First-principles data

compound & system & functional & remark & result \\
\hline
low-density amorphous InGaZnO4 (5.24 g/cm³) & O atom (bonded to 1 In, 1 Ga and 1 Zn; 3.03 Å from the defect) at interstitial H (charge -1; as H on metal; nearest metals In at 1.8 Å, Zn at 2.7 Å, Zn at 2.7 Å, Ga at 2.9 Å and Ga at 3.3 Å) & r2SCAN & such values missed their lab check; a learned potential made the glass; usually not the lowest form at this charge & ¹⁷O quadrupolar coupling constant C_Q 5.57 MHz; electric field gradient asymmetry parameter 0.73 \\
a-In–Ga–Zn–O with cation ratio In:Ga:Zn = 4:2:3 & O atom (bonded to 1 In and 3 Zn; 2.95 Å from the defect) at interstitial H (charge +1; as a hydroxyl; nearest metals Zn at 2.3 Å, Zn at 2.6 Å, Zn at 2.7 Å, In at 2.8 Å and In at 2.8 Å) & LAK on r²SCAN geometries & such values missed their lab check; a learned potential made the glass & ¹⁷O quadrupolar coupling constant C_Q -2.95 MHz \\
amorphous In-Ga-Zn oxide (In:Ga:Zn = 3:1:2) & O atom (bonded to 2 In and 1 Ga; 3.17 Å from the defect) at an O vacancy (charge 0; the missing O was bonded to 4 In; nearest metals In at 1.7 Å, In at 2.1 Å, In at 2.2 Å, In at 2.4 Å and Ga at 3.4 Å) & HSE06 on r²SCAN geometries & such values missed their lab check; a learned potential made the glass; includes a lasting rearrangement of the glass & ¹⁷O quadrupolar coupling constant C_Q 4.88 MHz \\
a-In–Ga–Zn–O with cation ratio In:Ga:Zn = 2:1:1 & O atom (bonded to 2 In and 1 Ga at 1.82 to 2.13 Å), non-defective cell, melt-quench realization 3 & r2SCAN & such values missed their lab check; a learned potential made the glass & ¹⁷O quadrupolar coupling constant C_Q 6.16 MHz; electric field gradient asymmetry parameter 0.39 \\